Computed values

Formula & Space group & Case & Theory & Remark & Result \\
\hline
YCuHf2N4 & Cmcm & - & PBEsol & - & formation energy from the elements -1.45 eV per atom \\
Li2TlI3 & P-4m2 & Hg substituting for Tl, 1 in 4 & HSE06 & doubtful: a missing or small moment may come from starting with too little spin, or none & calculated largest E$_g$ near the Fermi energy 2.118 eV; calculated HOMO-LUMO gap 0.000 eV; net spin magnetic moment per cell 0.000 μ_B; highest spin moment of any atom 0.000 μ_B \\
ordered Cd$_{0.8}$Hg$_{0.2}$Se$_{0.2}$Te$_{0.8}$ & Cm & - & HISS & - & calculated band gap E$_g$ 1.07 eV \\
ordered Mg$_{0.2}$Cd$_{0.6}$Hg$_{0.2}$Te & Cm & - & HSE06 & - & calculated smallest valence-to-conduction band gap at the same k-point 1.393 eV \\
PdAuAgCu intermetallic & P4mm & - & EAM (force field) & doubtful: it relaxed to a cell whose proportions differ from the given one's by over 8% & VRH shear modulus G 38.51 GPa; modulus of elasticity (Hill average) 105.9 GPa; elastic modulus C$_{11}$ 210.1 GPa; elastic modulus C$_{12}$ 94.13 GPa; elastic modulus C$_{13}$ 126.3 GPa; elastic modulus C$_{33}$ 156.3 GPa \\
ruthenium cobalt nickel germanide (Ru$_2$CoNiGe$_4$) & Cm & (010) face, film thickness 3.7 Å & HSEsol & - & calculated band gap E$_g$ 0.00 eV \\
ScAu$_8$Ga$_2$ intermetallic & P$\bar{1}$ & (100) face, film thickness 9.9 Å & HSE06 & doubtful: it includes the strain energy of another functional's geometry & surface formation energy 0.94 J m-2 \\
SrCu$_3$ intermetallic & C2/m & V$_\text{Cu}$ (q = 0) (site 4 of 4), Sr-rich case, periodic cell with 36 atoms & MACE-MPA-0 (machine-learned potential) & - & defect formation enthalpy ΔH$_f$ 0.70 eV \\
Br1 H1 Hf1 S1 & - & Nb$_\text{Hf}$ in a sheet, site fraction 1/9 & HSE06 & doubtful: it includes the strain energy of another functional's geometry & energy of substitution 2.80 eV \\
K3TiTa2O9 & P-3m1 & neutral Ta vacancy, 30-atom cell & PBEsol & doubtful: the cell, or its vacuum, may be too small for this result & density of electronic states g(E) within roughly 0.4 eV on either side of the Fermi level 0.399 states/eV per atom \\
O15 Sb2 Sr5 Ta2 & P3m1 & - & LDA & doubtful: it includes the strain energy of another functional's geometry & mixing enthalpy with respect to P$\bar{3}$m1 Sr$_5$Ta$_4$O$_{15}$ and P$\bar{3}$m1 Sr$_5$Sb$_4$O$_{15}$ -15.07 meV/atom \\
Co4Ni & C2/m & (100) surface, 3.5 Å film & rev-vdW-DF2+SOC & - & vacuum work function 4.79 eV \\
MoSi2-type Au$_2$Al & - & (101) face, film thickness 12.4 Å & MS0 & doubtful: it includes the strain energy of another functional's geometry & surface formation energy 1.39 J m-2 \\
Hf$_4$RhPd$_3$ intermetallic & Pm & - & optB88-vdW & - & density of electronic states g(E) within roughly 0.4 eV on either side of the Fermi level 0.763 states/eV per atom \\
tungsten titanium vanadium carbide (WTi$_2$VC$_4$) & R3m & (11$\bar{2}$0) face, film thickness 6.0 Å & r²SCAN & - & surface formation energy 3.24 J m-2 \\
cesium sodium uranium chloride (Cs$_2$NaUCl$_6$) & Fm$\bar{3}$m & Se$_\text{Cl}$, 16.7% Se-doped & M06-2X & doubtful & calculated largest E$_g$ near the Fermi energy 5.314 eV \\
Bi4 Ge1 Se7 & P$\bar{3}$m1 & Br$_\text{Se}$ (site 1 of 4), site fraction 1/21 & r²SCAN+rVV10 & - & energy of substitution 0.17 eV \\
Ge2 N1 Sc2 Ti2 & I4/mmm & (100) face, film thickness 6.0 Å & PBEsol & - & vacuum work function 3.73 eV \\
lutetium scandium oxide (LuScO$_2$) & R$\bar{3}$m & (11$\bar{2}$0) face, film thickness 3.5 Å & r²SCAN & - & vacuum work function 2.60 eV \\
B3 N6 Na1 Pb2 Sr2 & Fmmm & - & SCAN & doubtful: it includes the strain energy of another functional's geometry & mixing enthalpy with respect to Im$\bar{3}$m NaSr$_4$B$_3$N$_6$ and Im$\bar{3}$m NaPb$_4$B$_3$N$_6$ -9.963 meV/atom \\
BaAgSn intermetallic & P4/nmm & (100) face, film thickness 9.7 Å & r²SCAN & - & calculated band gap E$_g$ 0.00 eV \\
ordered CdGeAs$_{0.75}$P$_{1.25}$ & Cm & - & PBEsol & - & density of electronic states g(E) within roughly 0.4 eV on either side of the Fermi level 0.258 states/eV per atom; mixing enthalpy with respect to Cm CdGeP$_2$ and Cm CdGeAs$_2$ -7.405 meV/atom \\
Sn3Ge5Si4 & Pm & - & LDA & - & density of electronic states g(E) within roughly 0.4 eV on either side of the Fermi level 0.091 states/eV per atom; VRH shear modulus G 46.75 GPa; modulus of elasticity (Hill average) 114.6 GPa; ν$_H$ 0.226; calculated Vickers hardness (empirical relation) 7.059 GPa \\
lanthanum platinum aluminum silicide (La$_2$Pt$_4$AlSi$_3$) & C222 & Al$_\text{i}$ (q = 0), 30-atom supercell, referenced to the pure elements & PBEsol & - & defect formation enthalpy ΔH$_f$ 1.97 eV \\
WC-type molybdenum monocarbide & - & Zr$_\text{Mo}$, site fraction 1/18 & r²SCAN & - & density of electronic states g(E) within roughly 0.4 eV on either side of the Fermi level 0.285 states/eV per atom \\
LaPtGa$_3$ intermetallic & I4mm & - & HSE06 & - & calculated band gap E$_g$ 0.00 eV \\
barium lanthanum manganese sulfide (BaLaMn$_2$S$_5$) & P4/mmm & S$_\text{Mn}$ (q = 0), 36-site supercell & PBEsol+DMFT & not the ground state & max. long-lived d moment (PM state) 4.086 μ_B; largest instantaneous d-shell magnetic moment 4.185 μ_B \\
Cl1 H1 K2 O1 & P2$_1$/m & (010) face, film thickness 8.3 Å & PBEsol & - & surface formation energy 0.28 J m-2 \\
MgNi2AuN & P4/mmm & - & r²SCAN & - & density of electronic states g(E) within roughly 0.4 eV on either side of the Fermi level 0.614 states/eV per atom \\
ordered Hf$_{0.8}$Zr$_{0.2}$S$_{0.8}$Se$_{1.2}$ & Cm & - & mTASK & doubtful & CBM effective mass 0.57 m0 \\
dititanium carbide & I4$_1$/amd & P$_\text{C}$, site fraction 1/8 & r²SCAN & - & energy of substitution 0.88 eV \\
PtNi3Al4 & I4/mmm & (100) surface, 10.3 Å film & HSE06 & doubtful: it includes the strain energy of another functional's geometry & surface formation energy 1.60 J m-2 \\